HSE06-D3(BJ)//r²SCAN+rVV10 gives the etch step (*Ge)2SiF2 + HF(g) → (*Ge)SiF3 + *GeH (HF breaking the Si-Ge back bond; once the site has reacted with 1 F2) on Si₀.₅Ge₀.₅(100)-(2×1) slab with every dimer atom bonded to a single F (at a site where one Si atom starts bonded to F at 1.58, F at 1.59, Ge at 2.37, Ge at 2.37 Å, 1.22 nm² cell) (remark: r2SCAN+rVV10 missed its lab check on barriers; one random arrangement of the alloy) an activation energy from the adsorbed state of 1.53 eV, a TS energy relative to separated reactants of 1.11 eV and a reverse barrier of 1.97 eV.